{"formula": "SnCdSe2", "sg": "P4/mmm, #123", "xc": "vdW-DF2", "V/N [Å³/atom]": 29}
{"formula": "Ti4C5", "sg": "I4/m, #87", "case": "at the lattice parameters of Ti4O5", "xc": "AM05", "electronic density of states near the Fermi level (within about 0.2 eV) [states/eV per atom]": 0.374}
{"formula": "Bi2Au2RbCs3", "sg": "Pm, #6", "xc": "DFT (r2SCAN)", "reciprocal of the direction-averaged inverse hole effective mass [m_0]": 1.312}
{"formula": "Ti3Co6NiPt2", "sg": "C2/m", "xc": "EAM (force field)", "remark": "doubtful: it relaxed to a cell whose proportions differ from the given one's by over 8%", "Voigt–Reuss–Hill shear modulus [GPa]": 55.98, "modulus of elasticity (Hill average) [GPa]": 151.7, "frequency of the highest optical mode at Γ in the computed cell [cm⁻¹]": 321.2, "energy of mixing ΔE_mix (reference states: TiCo2Pt and TiCo2Ni, both in space group P4/mmm) [meV per atom]": -0.575, "Poisson's ratio (Hill)": 0.354, "longitudinal wave speed cL in a polycrystal [km s⁻¹]": 4.983}
{"formula": "stannite SnZnCu2Se4", "case": "(110)-plane biaxial strain: -1%", "xc": "HISS", "calculated energy gap [eV]": 1.2, "experiment": "unstrained SnZnCu2Se4 (I-4): band gap 1.0 eV (direct)"}
{"formula": "Fr4SeS5", "sg": "Cm, #8", "xc": "DFT-PBEsol", "conduction-band effective mass [m_0]": 0.61}
{"formula": "AlGa2InSb4", "sg": "I-4, #82", "xc": "hybrid DFT (HSE06)", "remark": "without LO-TO splitting", "highest optical phonon frequency at Γ [cm⁻¹]": 305}
{"formula": "TaNi6Sb", "sg": "Cmmm, #65", "xc": "DFT-PBEsol", "ΔEf [eV/atom]": -0.3}